Calculated properties

Within PBEsol, a tin-on-arsenic substitution (Sn(As)) in GaInAsSb (R3m) (1 in every 7 substituted) is found to have a density of states within about 0.4 eV of the Fermi level of 0.140 states/eV per atom.
A neutral vacant oxygen site (Va(O)) (site 4 of 4) in VTi2HfO8 (Cmm2) (24-atom supercell, elemental reference states) was studied in PBEsol, where its formation energy equals 3.7 eV.
The (100) surface of NbVO5 (Pmn21) (9.3 Å film) was studied in PBE, where its surface energy equals 0.5 J/m2.
A (010) slab of tantalum(V) oxide (Ta2O5) (Pmmn) (6.6 Å thick layer) was studied in PBE, where its mean distance to the nearest neighbour equals 1.939 Å, its distance between the film's outermost nuclei equals 4.569 Å and its shortest distance between two atoms equals 1.891 Å.